Computed values

We ran hybrid DFT (HSE06) on the vacancy–C complex (VB–CN) in BN [F-43m, No. 216] (most stable geometry for each charge state) (remark: it may have changed its form; not checked against measurements) and found that its (0/-1) transition level above the valence band maximum under -2% biaxial (001) in-plane strain, for the lowest-energy orientation is 1.873 eV.

We ran hybrid DFT (HSE06) on O on Si's site in diamond cubic Si [Fd-3m] (in its lowest form at each charge) (remark: a charge isn't stable at this strain) and found that its (0/-1) transition level above the valence band maximum under -2% biaxial (001) in-plane strain, for the lowest-energy orientation is 1.031 eV.

We ran hybrid DFT (HSE06) on the H–O complex (H_i–O_P) in cubic GaP (most stable geometry for each charge state) (remark: it may have changed its form; not checked against measurements) and found that its (+2/0) transition level above the valence band maximum under -2% biaxial (001) in-plane strain, for the lowest-energy orientation is 0.446 eV and its (+2/0) transition level above the valence band maximum under +2% biaxial (001) in-plane strain, for the lowest-energy orientation is 0.620 eV.

We ran hybrid DFT (HSE06) on the H–vacancy complex (H_i–v_C) in beta-SiC (most stable geometry for each charge state) (remark: a charge isn't stable at this strain; not checked against measurements) and found that its (+1/0) transition level above the valence band maximum under -2% biaxial (001) in-plane strain, for the lowest-energy orientation is 2.115 eV and its (+1/0) transition level above the valence band maximum under +2% biaxial (001) in-plane strain, for the lowest-energy orientation is 1.935 eV.

When Pd replacing Si (PdSi) in zinc-blende SiGe [F-43m, No. 216] (ordered alloy, lowest-energy configuration for each charge state) is calculated with hybrid DFT (HSE06) (remark: the same atoms are lower as another defect; the spin is unsure; a charge isn't stable at this strain; not checked against measurements), the (+1/0) transition level above the valence band maximum under -2% biaxial (001) in-plane strain, for the lowest-energy orientation is -0.043 eV.